DFT results

Crystal & System & Theory & Remark & Result \\
\hline
elementary step CCHCH$_2$CC* + O* → CCHCHCC* + OH* on Ru(0001) & - & RPBE//rev-vdW-DF2 & not checked against measurements & reaction energy (each species adsorbed separately) 0.61 eV \\
breakdown of SiHN(CH$_3$)$_2$ already adsorbed on molybdenum (321) into N(CH$_3$)$_2$* and SiH* & - & r2SCAN+rVV10//rev-vdW-DF2 & not checked against measurements & reaction energy (each species adsorbed separately) -0.77 eV \\
clean β2(2×4) reconstruction of GaAs(001) & reaction GaCl3(g) → GaCl2* + Cl* (dissociative adsorption; GaCl2 goes to the Ga atom and Cl to the As atom) at a threefold atom at the trench's edge and the dimer atom that it bears (bare Ga and bare As), 2.55 nm² simulation cell & HSE06-D3(BJ)//r2SCAN+rVV10 & not checked against measurements; one fragment hasn't reached its own site; other bonds change too & reaction energy (from the separated reactants to the product) -0.08 eV \\
elementary step CH$_3$CH$_2$OH* + Cl* → CH$_3$CH$_2$O* + HCl* on Rh(111) & - & rev-vdW-DF2 & not checked against measurements & reaction energy (each species adsorbed separately) 1.28 eV \\
amorphous SiO$_2$ with 4.1 OH/nm² & reaction O-H* + HfI4 → O-HfI3* + HI at a full inhibitor layer of bis(dimethylamino)dimethylsilane (bound by SiMe2(NMe2)2 + H* → SiC4H12N* + C2H7N; 2.1 per nm²), less one molecule per cell,, 1.45 nm² periodic slab model & optB88-vdW//r2SCAN+rVV10 & not checked against measurements; one patch of a glass that a learned potential made; the reference layer relaxed to a lower form; the separated products may be too high; the slab has a lower form & reaction energy (from the separated reactants to the separated products) -0.40 eV \\
the reaction AlBrCl* → AlBr* + Cl* on Al-terminated γ-TiAl(110) & - & r2SCAN+rVV10//rev-vdW-DF2 & this method puts whole depositions too far uphill; the slab's lower magnetic state isn't used & reaction energy (each species adsorbed separately) 0.29 eV \\
the reaction CH2NH* → CHNH* + H* on Si-terminated C49-TiSi2(021) (axes a < c < b) & - & RPBE//rev-vdW-DF2 & not checked against measurements; the surface itself rearranges & reaction energy (each species adsorbed separately) 0.09 eV \\
H-terminated Si(111) (one H per surface Si atom) & etch step (*Si)GeH2F → *SiF + GeH2(g) (GeH2 leaving), lateral cell size: 1.15 nm² & r2SCAN+rVV10 & this method missed its lab check on desorption & reaction energy (to the separated products) 1.66 eV \\
clean (110) surface of tungsten & reaction MoCl5 → MoCl4* + Cl* at a full inhibitor layer of trimethoxy(propyl)silane (bound by Si(nPr)(OMe)3 → SiC5H13O2* + CH2O* + ½ H2; 2.0 per nm²), less one molecule per cell,, 1.48 nm² periodic slab model & rev-vdW-DF2//r2SCAN+rVV10 & not checked against measurements; other bonds change too; the reference layer relaxed to a lower form & reaction energy (from the separated reactants to the adsorbed products) -6.17 eV \\
the reaction SiHI* → SiI* + H* on Si-terminated Mo3Si(110) & - & rev-vdW-DF2 & not checked against measurements & reaction energy (each species adsorbed separately) 0.24 eV \\
reaction Al(Me-amd)(CH3)* → Al(Me-amd)* + CH3* on Co(0001) & Me-amd: N,N'-dimethylacetamidinate & RPBE//rev-vdW-DF2 & this method puts whole depositions too far uphill & reaction energy (each species adsorbed separately) -0.52 eV \\
reaction Ru(Me-amd)2(CO)* → Ru(Me-amd)(CO)* + Me-amd* on Al-terminated RuAl(100) & Me-amd: N,N'-dimethylacetamidinate & rev-vdW-DF2 & this method puts whole depositions too far uphill & reaction energy (each species adsorbed separately) -0.76 eV \\